{"compound": "monoclinic ZrHf₃O₈", "space_group": "Cc, monoclinic", "method": "DFT-r2SCAN", "CBM effective mass [m_0]": 0.98}
{"compound": "tetragonal VYS₄", "space_group": "I4₁/a, tetragonal", "method": "PBEsol+DMFT", "max. long-lived d moment (PM state) [Bohr magnetons]": 0.000, "maximum equal-time d-shell moment [Bohr magnetons]": 1.720}
{"compound": "cubic Al₂Ir", "space_group": "Fm3̄m, cubic", "method": "SCAN", "heat of formation [eV/atom]": -0.9}
{"compound": "orthorhombic Hg₂Cd₂MgSe₅", "space_group": "Imm2, orthorhombic", "method": "PET-MAD-S 1.6 (machine-learned potential)", "V/N [A^3/atom]": 29}